Calculated properties

Calculations on Bi2Se3 (P21/m) (-4.5% biaxial strain in the (100) plane, other dimensions held) with PBEsol yield a lowest optical phonon frequency at Γ (imaginary shown as negative) of 37.34 cm^-1.
Calculations on PdO2F2 (P-1) with rVV10 yield a lowest optical phonon frequency at Γ (imaginary shown as negative) of 123.9 cm^-1.
With r2SCAN+rVV10, we obtain for hexagonal boron nitride ([1$\bar{1}$00]–[0001] shear strain: +1.5%) a lowest optical phonon frequency at Γ (imaginary shown as negative) of 52.65 cm^-1.
With PBEsol, we obtain for monoclinic Sr$_{5}$MgS$_{6}$ (#12) (uniaxial [010] strain of -1.2%) a lowest optical phonon frequency at Γ (imaginary shown as negative) of 96.12 cm^-1.
With PBEsol, we obtain for orthorhombic Rh$_{3}$NiGa$_{2}$ (#65) a lowest optical phonon frequency at Γ (imaginary shown as negative) of 71.40 cm^-1.
With PBEsol, we obtain for trigonal Ca$_{2}$MgSe$_{3}$ (#164) a lowest optical phonon frequency at Γ (imaginary shown as negative) of 91.61 cm^-1, a ⟨ε$_{∞}$⟩ of 6.131, a κ$_{l}$,avg (300 K) of 6.436 W/(m K), a κ$_{L}$ (⊥ c, 300 K) of 6.067 W/(m K), a c-axis κ$_{lat}$ at room temperature of 7.174 W/(m K) and an average lattice thermal conductivity of the isotopically pure crystal at room temperature of 6.726 W/(m K).
Calculations on rhombohedral ZrMoS$_{4}$ (#160) with r2SCAN+D3(BJ) yield a lowest optical phonon frequency at Γ (imaginary shown as negative) of 29.13 cm^-1.
Calculations on cubic RbMgCl$_{3}$ (rubidium magnesium chloride) (#221) (under biaxial strain of +1% in the (110) plane, other dimensions fixed) with HSE06 yield a lowest optical phonon frequency at Γ (imaginary shown as negative) of 61.75 cm^-1.
With HSE06, we obtain for orthorhombic Cd$_{2}$HgS$_{2}$Te (#44) (under biaxial strain of -1.5% in the (010) plane) a lowest optical phonon frequency at Γ (imaginary shown as negative) of 32.68 cm^-1.
Calculations on high-pressure clinoenstatite (magnesium metasilicate) (under biaxial strain of -2.25% in the (001) plane) with r²SCAN yield a lowest optical phonon frequency at Γ (imaginary shown as negative) of 171.2 cm^-1.
With PBEsol, we obtain for tetragonal Ti$_{2}$Co$_{3}$NiAl$_{6}$ (#107) a lowest optical phonon frequency at Γ (imaginary shown as negative) of 152.2 cm^-1.
Calculations on quartz (silica) (#154) ([1$\bar{1}$00]–[0001] shear strain: +6.75%) with LDA yield a lowest optical phonon frequency at Γ (imaginary shown as negative) of 127.8 cm^-1.
With rVV10, we obtain for monoclinic BiSbTe$_{5}$ (#8) a lowest optical phonon frequency at Γ (imaginary shown as negative) of 33.83 cm^-1.
With PET-MAD-S 1.6 (machine-learned potential), we obtain for GaAl6Sb3As4 (C2/m) a lowest optical phonon frequency at Γ (imaginary shown as negative) of 39.90 cm^-1.
Calculations on rhombohedral ThNF (thorium nitride fluoride) (#166) (under biaxial strain of +2.25% in the (0001) plane) with SevenNet-0 (machine-learned potential) yield a lowest optical phonon frequency at Γ (imaginary shown as negative) of 78.58 cm^-1.
Calculations on tetragonal AlGaSe$_{5}$ (#82) (at 2 GPa) with r2SCAN+D3(BJ)-ATM yield a lowest optical phonon frequency at Γ (imaginary shown as negative) of 94.28 cm^-1, a ⟨ε$_{∞}$⟩ of 9.725, a polarization-averaged long-wavelength refractive index of 3.119 and an extraordinary minus ordinary refractive index of -0.731.
Calculations on LiZrIrGe (F-43m) with PET-MAD-S 1.6 (machine-learned potential) yield a lowest optical phonon frequency at Γ (imaginary shown as negative) of 147.0 cm^-1.
With r²SCAN, we obtain for rhombohedral BeZn$_{4}$SSe$_{4}$ (#160) a lowest optical phonon frequency at Γ (imaginary shown as negative) of 41.24 cm^-1, a ⟨ε$_{∞}$⟩ of 6.021, a polarization-averaged long-wavelength refractive index of 2.454 and an extraordinary minus ordinary refractive index of 0.009.
Calculations on monoclinic ordered In$_{0.75}$Ga$_{0.25}$As$_{0.75}$Sb$_{0.25}$ (#6) (in the In$_{3}$GaP$_{3}$Sb lattice) with PET-MAD-S 1.6 (machine-learned potential) yield a lowest optical phonon frequency at Γ (imaginary shown as negative) of 25.60 cm^-1.
Calculations on YZr4O9 (P1) with PBEsol yield a lowest optical phonon frequency at Γ (imaginary shown as negative) of 95.14 cm^-1.
Calculations on hexagonal Ti (titanium) (#191) with HSEsol yield a lowest optical phonon frequency at Γ (imaginary shown as negative) of 135.6 cm^-1.
Calculations on In3AlAs2Sb2 (Cmm2) (+1% uniaxial strain along [010], other dimensions held) with BEEF-vdW (remark: doubtful: differences from other cells or methods may come from unequal k-meshes, smearings or other settings) yield a lowest optical phonon frequency at Γ (imaginary shown as negative) of 41.46 cm^-1.
Calculations on monoclinic WAlO$_{4}$ (#12) (under biaxial strain of -0.5% in the (010) plane) with HSE06 yield a lowest optical phonon frequency at Γ (imaginary shown as negative) of 158.2 cm^-1.
With HSE06, we obtain for Sr2GaO4 (I4/mmm) a lowest optical phonon frequency at Γ (imaginary shown as negative) of 106.3 cm^-1.
Calculations on tetragonal Pb$_{4}$CdS$_{5}$ (#87) with PBEsol yield a lowest optical phonon frequency at Γ (imaginary shown as negative) of -37.58 cm^-1.
With HSE06+D3(BJ), we obtain for monoclinic C$_{2}$CuN$_{2}$S$_{2}$ (#14) a lowest optical phonon frequency at Γ (imaginary shown as negative) of 27.27 cm^-1.
With PBEsol, we obtain for Ta2TiAl9 (Fmmm) a lowest optical phonon frequency at Γ (imaginary shown as negative) of 100.7 cm^-1, an e-ph coupling constant of 0.135 and an electronic mean free path ℓ at room temperature of 16.59 nm.
Calculations on Zn4S2SeTe (I-4) with PET-MAD-S 1.6 (machine-learned potential) yield a lowest optical phonon frequency at Γ (imaginary shown as negative) of 75.73 cm^-1, a κ$_{l}$,avg (300 K) of 14.53 W/(m K), a κ$_{L}$ (⊥ c, 300 K) of 14.53 W/(m K), a c-axis κ$_{lat}$ at room temperature of 14.55 W/(m K) and an average lattice thermal conductivity of the isotopically pure crystal at room temperature of 15.51 W/(m K).
With PET-OMAD-S (machine-learned potential), we obtain for rhombohedral Hf$_{2}$Nb$_{3}$Pt (#166) a lowest optical phonon frequency at Γ (imaginary shown as negative) of 67.39 cm^-1.
With PBEsol, we obtain for orthorhombic B$_{3}$NP$_{2}$ (#44) a lowest optical phonon frequency at Γ (imaginary shown as negative) of 286.9 cm^-1.
With PBEsol, we obtain for cubic CoRh$_{2}$In (#225) a lowest optical phonon frequency at Γ (imaginary shown as negative) of 170.4 cm^-1.
With PET-OMAD-S (machine-learned potential), we obtain for orthorhombic NbAl$_{5}$ (#38) a lowest optical phonon frequency at Γ (imaginary shown as negative) of 127.6 cm^-1.